Crystal, System, Theory, Remark, Lower end of the Ru–Ru bond-length range [Å], Longest Ru–Ru bond length [Å], Ru(surface)-C(adsorbate) bond distance [Å]
bare Ru(0001), "surface Ru atom (bonded to 9 Ru, and to C of the adsorbate; level with the adsorbate-free surface's top heavy atom) beside intact adsorbed (benzene)(1,3-cyclohexadiene)ruthenium, coverage 0.99 per nm²", r2SCAN+rVV10, "partly dissociated, with a bond stretched by over 18%; at best metastable, as a reacted form is lower", 2.60, 2.74, 2.15